{"formula": "the reaction CH3CH2C(C)O* + O* → CH3CHC(C)O* + OH* on Ru(10-15)", "xc": "rev-vdW-DF2", "remark": "not checked against measurements", "reaction energy relative to isolated adsorbed species, without coadsorbate interactions [eV]": 0.03}
{"formula": "amorphous SiO2 surface with an OH density of 4.1 nm⁻²", "case": "reaction O-[C4H12NSi]* + Zr(NMe2)4 → O-Zr(NMe2)3* + [C4H12NSi]NMe2 (Zr(NMe2)4 = tetrakis(dimethylamido)zirconium) at a full inhibitor layer of bis(dimethylamino)dimethylsilane (bound by SiMe2(NMe2)2 + H* → SiC4H12N* + C2H7N; 2.1 per nm²), 1.45 nm² periodic slab model", "xc": "HSE06-D3(BJ)//r2SCAN+rVV10", "remark": "not checked against measurements; one patch of a glass that a learned potential made; the slab has a lower form", "ΔEr for forming the adsorbed products from the non-interacting reactants [eV]": 0.34, "reaction energy from the separated reactants to the separated products [eV]": -0.29}
{"formula": "bare Mo(110) surface", "case": "reaction MoO2Cl2 → MoO2Cl* + Cl* at a full inhibitor layer of (dimethylamino)trimethylsilane (bound by SiMe3(NMe2) → SiC5H14N* + ½ H2; 2.0 per nm²), 1.54 nm² periodic slab model", "xc": "rev-vdW-DF2//r2SCAN+rVV10", "remark": "not checked against measurements; the inhibitors move aside, over an unknown barrier", "ΔEr for forming the adsorbed products from the non-interacting reactants [eV]": -4.92}
{"formula": "Co(PF3)2* dissociation to Co(PF3)* + PF3* on CoSi2(111)-Si", "xc": "r2SCAN+rVV10//rev-vdW-DF2", "remark": "this method puts whole depositions too far uphill", "reaction energy relative to isolated adsorbed species, without coadsorbate interactions [eV]": -0.80}